Relaxed structures from a DFT study of F on O's site next to a vacancy of O in GeO2 (P3121)

They can include metastable forms, forms that only their symmetry keeps from distorting, and reference structures, such as a clean host or a free molecule. Many lattices were held, and may come from another functional. Learned potentials proposed many of the starting structures, and made any amorphous part.

A supercell with the defect (1 F, 42 Ge and 82 O atoms, net moment 1 μB), relaxed in HSE06:
125
Lattice="-2.4936 4.3191 -11.3491 12.4682 -4.3191 0 -9.9746 -8.6383 0" pbc="T T T"
Ge -3.593 -6.278 -11.344
Ge -6.099 -1.952 -11.346
Ge -1.127 -1.983 -11.331
Ge -3.612 2.385 -11.34
O -9.175 -4.747 -10.869
O -4.219 -4.739 -10.829
O 0.816 -4.716 -10.838
O -6.728 -0.419 -10.828
O -1.726 -0.443 -10.798
O 3.227 -0.428 -10.835
O 8.233 -0.404 -10.813
O 1.256 -7.362 -10.024
O -3.75 -7.337 -9.972
O -1.276 -3.081 -9.979
O -6.245 -3.027 -9.982
O 3.721 -3.024 -9.979
O -3.748 1.3 -9.982
O 1.243 1.301 -9.972
Ge -10.171 -4.358 -9.508
Ge -0.21 -4.353 -9.465
Ge -5.219 -4.328 -9.463
Ge 4.74 -4.331 -9.458
Ge -2.739 -0.009 -9.452
Ge 2.255 -0.014 -9.45
Ge 7.251 0.009 -9.423
O 3.714 -5.638 -8.955
O -1.248 3.002 -8.974
O -1.076 -5.757 -8.928
O -6.249 -5.629 -8.946
O -3.767 -1.306 -8.931
O 1.223 -1.304 -8.918
O 6.207 -1.292 -8.924
O -1.704 -8.246 -8.068
O -9.259 -3.912 -8.1
O -4.251 -3.91 -8.076
O 0.773 -3.916 -8.09
O 5.726 -3.91 -8.084
O -1.753 0.414 -8.076
O 3.257 0.407 -8.087
Ge -0.337 -7.101 -7.995
Ge -6.117 -6.687 -7.571
Ge 3.788 -6.678 -7.553
Ge -3.64 -2.37 -7.555
Ge 6.344 -2.371 -7.564
Ge -1.124 1.951 -7.58
Ge 1.367 -2.378 -7.55
O -4.47 -6.911 -7.044
O -7.048 -2.607 -7.014
O -2.003 -2.605 -7.026
O 3.01 -2.602 -7.035
O 7.983 -2.619 -7.042
O 0.51 1.721 -7.044
O 2.813 -6.056 -6.269
O 0.495 -10.294 -6.249
O -6.969 -6.035 -6.198
O -4.519 -1.715 -6.201
O 0.502 -1.722 -6.188
O 5.501 -1.718 -6.184
F -2.032 -6.044 -6.123
Ge 1.112 -6.28 -5.782
Ge -8.613 -6.255 -5.672
Ge 6.311 -6.262 -5.675
Ge -1.138 -1.947 -5.663
Ge 3.861 -1.946 -5.664
Ge 8.844 -1.938 -5.691
Ge -3.678 -6.274 -5.646
O -1.743 -9.039 -5.163
O 3.229 -9.036 -5.172
O -4.243 -4.715 -5.152
O 5.684 -4.726 -5.165
O -1.749 -0.396 -5.167
O 3.238 -0.402 -5.166
O 0.764 -4.676 -5.103
O -8.742 -7.324 -4.301
O -3.759 -7.344 -4.289
O 1.153 -7.329 -4.335
O -6.265 -2.999 -4.291
O -1.293 -2.984 -4.272
O 3.727 -2.981 -4.269
O 8.729 -2.991 -4.308
Ge -2.717 -8.643 -3.778
Ge 2.21 -8.595 -3.821
Ge -5.23 -4.289 -3.773
Ge -0.252 -4.285 -3.758
Ge 4.729 -4.308 -3.768
Ge 9.743 -4.3 -3.784
Ge 2.255 0.008 -3.788
O 1.227 -9.936 -3.292
O -6.229 -5.619 -3.272
O -1.281 -5.599 -3.255
O 8.711 -5.595 -3.259
O 1.236 -1.293 -3.253
O 6.237 -1.309 -3.261
O 3.706 -5.602 -3.239
O -6.709 -8.225 -2.426
O -1.733 -8.215 -2.409
O 3.213 -8.212 -2.44
O -4.227 -3.883 -2.412
O 0.703 -3.879 -2.356
O 5.765 -3.918 -2.42
O 10.742 -3.893 -2.416
Ge 1.378 -10.984 -1.913
Ge -6.08 -6.693 -1.909
Ge -1.119 -6.674 -1.894
Ge 3.846 -6.693 -1.89
Ge 1.368 -2.353 -1.876
Ge 6.392 -2.386 -1.9
Ge -3.613 -2.343 -1.888
O 3.024 -11.222 -1.4
O -4.442 -6.921 -1.384
O 0.519 -6.92 -1.373
O 5.491 -6.939 -1.377
O -1.975 -2.577 -1.366
O 3.012 -2.621 -1.375
O 8.033 -2.607 -1.379
O -4.44 -10.386 -0.523
O 0.54 -10.349 -0.52
O 3.01 -6.067 -0.493
O -6.931 -6.049 -0.53
O -1.963 -6.035 -0.507
O 7.985 -6.03 -0.519
O 0.527 -1.686 -0.501
Ge 3.888 -10.571 -0.04
Ge 6.345 -6.283 -0.006
Ge 3.894 -1.985 -0.017
